Formula & System & Functional & Remark & Result \\
\hline
Zn on Al's site near the interface of amorphous Al2O3 on amorphous InGaZnO4 & 0.4 Å into the amorphous Al2O3 from interface 2, at a site bonded to 4 O & TASK & one site in one model; one charge is only metastable; the glass itself may hold the carrier; involves a charge at which the stack's own anions bond to each other; not converged with the cell's size; the same calculation in HSE06 missed its lab check & Fermi level above the amorphous InGaZnO4 VBM at which charge states +1 and 0 have equal formation energy -0.06 eV \\
defect complex of an O vacancy and 2 N substituted for 2 adjoining O in the vicinity of the a-SiO2–a-InGaZnO4 interface (structural model 2) & within non-crystalline InGaZnO4, 6.6 Å from interface no. 1 & HSE06 & one site in one model; a metastable level; the glass itself may hold the carrier; involves a charge at which two N have bonded as N2 or its anion; includes a wider rearrangement of the stack; an unsure charge correction; this method missed its lab check & Fermi level above the amorphous InGaZnO4 VBM at which charge states +5 and +4 have equal formation energy 2.31 eV; Fermi level above the amorphous InGaZnO4 VBM at which charge states +4 and +3 have equal formation energy 2.44 eV \\